DFT results

ωB97M-V/SMD//B3LYP-D4 with no outer waters run on [Mo(C6H5O7)(H2O)3] in aqueous solution, octahedral, quartet, ligand bound by 1 alcohol O and 2 carboxyl O, protonated at carboxyl O; ligand, in any protonation state: citrate finished: intrinsic atomic orbital charge on Mo = 1.46 e, intrinsic atomic orbital charge on the citrate ligand = -2.00 e, mean intrinsic atomic orbital charge per water ligand = 0.18 e, intrinsic atomic orbital charge on the most positive H = 0.445 e, spin population on Mo = 2.83